Computed values

monoclinic HfO2, complex of W incorporated on the Hf sublattice and a vacant O site, on O bonded to 3 Hf at 2.08 Å on average, magnetization 2 μB per cell at charge 0 and 3 μB per cell at charge -1, not the lowest-energy form at charge 0 / HSE06 / E(1-/0) - E_VBM: 4.34 eV / E_CBM - E(1-/0): 1.38 eV
an antiparallel bilayer of HfS2 on ZrS2 sliding from AbC AcB to AbC BaC stacking, sites lettered from the bottom, anions in capitals, strained to a common lattice / rev-vdW-DF2 (remark: not checked against measurements; this method probably binds layers somewhat too strongly) / binding energy between the layers in the AbC AcB stacking: 17.98 meV/Å^2 / activation energy for interlayer sliding from AbC AcB stacking: 13.00 meV per unit cell / sliding energy barrier per unit area, starting from AbC AcB stacking: 1.135 meV/Å^2 / activation energy for interlayer sliding from AbC BaC stacking: 10.55 meV per unit cell